DFT results

In4Al2PSb5 (P3m1) ((0001) biaxial strain, ε = +1.5%) was studied in PET-OMat-S (machine-learned potential), where its frequency of the lowest Γ-point optical mode (negative values denote imaginary frequencies) equals 22.40 cm⁻¹. ScInN2 (P4/nmm) was studied in PBEsol, where its frequency of the lowest Γ-point optical mode (negative values denote imaginary frequencies) equals 114.9 cm⁻¹. ScAl3Ga2N6 (P3m1) was studied in MACE-MPA-0+D3(BJ) (machine-learned potential), where its frequency of the lowest Γ-point optical mode (negative values denote imaginary frequencies) equals 65.25 cm⁻¹. Within LDA, rhombohedral Bi (R-3m) (-0.8% biaxial strain in the (11-20) plane) is found to have a frequency of the lowest Γ-point optical mode (negative values denote imaginary frequencies) of 60.73 cm⁻¹.